Calculated properties

We ran r2SCAN+rVV10 on one Na atom on free-standing pristine monolayer 1H-WSe2, at 6% biaxial tension (where it lands) (remark: the spin state depends on the k-mesh) and found that its local magnetic moment on the Na atom from Hirshfeld partitioning is 0.00 μB and its total magnetization is 1 μB.